ordered MoSe<sub>1.5</sub>Te<sub>0.5</sub> (P3m1, no. 156), +1.5% uniaxial strain along [0001]
functional: PBE+D3(BJ)
cell parameter a: 3.328 Å
c: 13.16 Å
calculated density: 7.317 g cm⁻³
mean nearest-neighbour distance: 2.564 Å
smallest first-neighbour distance of tellurium: 2.705 Å
longest Te bond length in the first coordination shell: 2.705 Å

ordered W<sub>0.5</sub>Mo<sub>0.5</sub>Co<sub>3</sub> (P-6m2, no. 187), at 5 GPa
functional: GGA-PBE
cell parameter a: 5.072 Å
c: 4.063 Å
calculated density: 11.62 g cm⁻³
mean nearest-neighbour distance: 2.480 Å
smallest first-neighbour distance of tungsten: 2.531 Å
longest W bond length in the first coordination shell: 2.536 Å

TiPt<sub>3</sub>Si<sub>4</sub> (Pm, no. 6)
functional: GGA-PBE
cell parameter a: 5.585 Å
b-axis lattice constant: 3.573 Å
c: 6.219 Å
calculated density: 9.973 g cm⁻³
mean nearest-neighbour distance: 2.464 Å
interaxial angle β in the conventional cell: 90.12 degrees

Ba<sub>2</sub>SrCaTi<sub>4</sub>O<sub>12</sub> (I4/mmm, no. 139), -1% biaxial strain in the (110) plane
functional: DFT-LDA
cell parameter a: 5.486 Å
c: 15.36 Å
calculated density: 5.648 g cm⁻³
mean nearest-neighbour distance: 2.073 Å
smallest first-neighbour distance of titanium: 1.875 Å
longest Ti bond length in the first coordination shell: 1.964 Å

ferroelectric orthorhombic HfO<sub>2</sub>
functional: GGA-PBE
cell parameter a: 5.268 Å
b-axis lattice constant: 5.048 Å
c: 5.079 Å
calculated density: 10.35 g cm⁻³
mean nearest-neighbour distance: 2.068 Å
smallest first-neighbour distance of hafnium: 2.039 Å
experiment: HfO2 (phase not stated): density = 10.2 g/cm³

ordered Sn<sub>0.4</sub>Si<sub>0.6</sub>C (Cm, no. 8), +2.4% uniaxial strain along [010]
functional: GGA-PBE
cell parameter a: 10.87 Å
b-axis lattice constant: 3.363 Å
c: 8.076 Å
calculated density: 4.944 g cm⁻³
mean nearest-neighbour distance: 1.958 Å
smallest first-neighbour distance of carbon: 1.875 Å

InGaAl4N6 (P3m1), ε_biax = +1.6% in the (11-20) plane
functional: GGA-PBEsol
cell parameter a: 3.216 Å
c: 15.81 Å
calculated density: 4.472 g cm⁻³
mean nearest-neighbour distance: 1.930 Å
smallest first-neighbour distance of aluminum: 1.892 Å
longest Al bond length in the first coordination shell: 1.949 Å

W3AlC2 (P63/mmc), -1.6% uniaxial strain along [0001]
functional: GGA-PBEsol
cell parameter a: 3.050 Å
c: 18.24 Å
calculated density: 13.62 g cm⁻³
mean nearest-neighbour distance: 2.223 Å
smallest first-neighbour distance of aluminum: 2.777 Å
longest Al bond length in the first coordination shell: 3.050 Å

ZnPb<sub>2</sub>SnO<sub>5</sub> (P3m1, no. 156)
functional: rev-vdW-DF2
cell parameter a: 3.350 Å
c: 14.86 Å
calculated density: 7.801 g cm⁻³
mean nearest-neighbour distance: 2.157 Å

ordered CdS<sub>0.5</sub>Se<sub>0.5</sub> (C2/m, no. 12)
functional: GGA-PBE
cell parameter a: 13.19 Å
b-axis lattice constant: 3.967 Å
c: 6.933 Å
calculated density: 6.257 g cm⁻³
mean nearest-neighbour distance: 2.685 Å
interaxial angle β in the conventional cell: 100.6 degrees

Na<sub>2</sub>TaNbO<sub>6</sub> (P4/mmm, no. 123), +1.2% uniaxial strain along [110]
functional: DFT-LDA
cell parameter a: 3.925 Å
c: 7.824 Å
calculated density: 5.729 g cm⁻³
mean nearest-neighbour distance: 2.117 Å
smallest first-neighbour distance of oxygen: 1.955 Å
longest O bond length in the first coordination shell: 1.963 Å

MnFeNi<sub>6</sub> (P4/mmm, no. 123), at 10 GPa
functional: GGA-PBEsol
cell parameter a: 3.447 Å
c: 13.82 Å
calculated density: 9.361 g cm⁻³
mean nearest-neighbour distance: 2.428 Å
smallest first-neighbour distance of iron: 2.419 Å
longest Fe bond length in the first coordination shell: 2.439 Å